r2SCAN+rVV10 gives CaZrPbO5 in P-1 (+2.4% uniaxial strain along [100]) a calculated smallest direct gap of 2.081 eV.
GGA-PBEsol gives tetragonal Nb2N (diniobium nitride) in P4_2/mnm, tetragonal a density of states within about 0.2 eV of the Fermi level of 0.679 states/eV per atom, a Drude plasma energy (mean over directions) of 4.832 eV, a Drude plasma energy (in the basal plane) of 4.856 eV, a Drude plasma energy (along c) of 4.784 eV, a resistivity times mean free path, ρλ (mean over directions) of 9.077 10⁻¹⁶ Ω m² and a resistivity times mean free path, ρλ (in the basal plane) of 9.274 10⁻¹⁶ Ω m².
mBEEF predicts that Gd4O4SeS in C2/m has a largest spin moment on one atom of 6.829 μB.
GGA-PBEsol predicts that CdSe in P3121 has a lattice constant c of 9.767 Å and a mean distance from the Se site to its 4 nearest neighbours of 2.662 Å.
GAM gives Ge8SSe3Te4 in R-3m an energy of formation of 0.0 eV per atom.
r2SCAN meta-GGA gives monoclinic AgBO2 (silver metaborate) in C2/m, monoclinic an energy of formation of -1.6 eV per atom.
PET-OMAD-S (machine-learned potential) gives rock-salt strontium sulphide (-0.8% uniaxial strain along [111]) an energy relative to the unstrained cell of 0.358 meV/atom and a uniaxial stress, positive in tension of -0.515 GPa.
HSE06 hybrid DFT gives rhombohedral KTlSn2Br6 in R3, rhombohedral an energy of formation of -1.1 eV per atom.
GGA-PBEsol predicts that rhombohedral Y2InN in R-3m, rhombohedral has a volume of 21 Å³ per atom.
GGA-PBEsol gives monoclinic MgMn3SeSTe2 in Pm, monoclinic (remark: not the ground state) a lowest optical phonon at the zone centre (negative if imaginary) of 31.86 cm⁻¹.
r2SCAN meta-GGA predicts that monoclinic HfTi4Mn in C2/m, monoclinic (-3.6% biaxial strain in the (001) plane, other dimensions held) has a lowest optical phonon at the zone centre (negative if imaginary) of 117.0 cm⁻¹.
GGA-PBEsol gives cubic PdCu7 in Fm-3m, cubic (remark: without LO-TO splitting) a top optical phonon of 278 cm⁻¹.
r2SCAN meta-GGA gives tetragonal Sr4BaTe5 in I4/mmm, tetragonal a lowest optical phonon at the zone centre (negative if imaginary) of 29.93 cm⁻¹, a mean electronic relative permittivity of 5.324, a long-wavelength refractive index (mean over directions) of 2.307 and a birefringence (extraordinary less ordinary index) of -0.001.
SevenNet-0 (machine-learned potential) predicts that monoclinic Ba5SrO2S4 in C2/m, monoclinic has a shear modulus (Hill average) of 18.23 GPa, a Young's modulus (Hill average) of 48.24 GPa, a highest zone-centre vibration of the computed cell of 278.2 cm⁻¹, an energy of mixing from Ba3OS2 and Sr3OS2 in the P-3m1 structure of 2.437 meV/atom, a Poisson's ratio (Hill average) of 0.323 and a longitudinal speed of sound in a polycrystal of 3.916 km/s.
PBEsol+D3(BJ) gives cubic Mg6PbO8 in Fm-3m, cubic a mean electron mass of 0.34 electron masses.
r2SCAN+D3(BJ) gives monoclinic Cs6B2SO5 in Pm, monoclinic an energy of mixing from Cs3BO3 and Cs3BS3 in the P63/m structure of 3.267 meV/atom.
r2SCAN+SOC gives RaCaSe2 in R-3m a hole mass (harmonic mean over directions) of 0.442 m_e.
PET-OMat-S (machine-learned potential) predicts that YAgSSe in Cmm2 (+2.25% uniaxial strain along [010], other dimensions held) has an energy relative to the unstrained cell of 3.754 meV/atom and a uniaxial stress, positive in tension of 2.215 GPa.
HSE06 hybrid DFT predicts that trigonal BaCaAg2As2 in P-3m1, trigonal (+1% biaxial strain in the (11-20) plane) has a calculated band gap of 0.4 eV.
GGA-PBEsol gives orthorhombic InGa2P3 in Imm2, orthorhombic an energy of formation of -0.3 eV per atom.
GGA-PBEsol predicts that tetragonal Zr3MoAu2 in P4/mmm, tetragonal has an energy of formation of -0.4 eV per atom.
GGA-PBEsol predicts that rhombohedral NaRuF6 in R-3, rhombohedral (remark: doubtful: it relaxed to a cell whose proportions differ from the given one's by over 8%; without LO-TO splitting) has a top optical phonon of 652 cm⁻¹.
AM05 gives NaAuCdSiS2Se2 in P1 a calculated smallest direct gap of 1.873 eV.
GGA-PBEsol gives tetragonal V3Ta2TiC6 in P4mm, tetragonal a density of states within about 0.4 eV of the Fermi level of 0.475 states/eV per atom, a shear modulus (Hill average) of 219.4 GPa, a Young's modulus (Hill average) of 534.0 GPa, an elastic constant C11 of 608.1 GPa, an elastic constant C12 of 217.6 GPa and an elastic constant C13 of 131.5 GPa.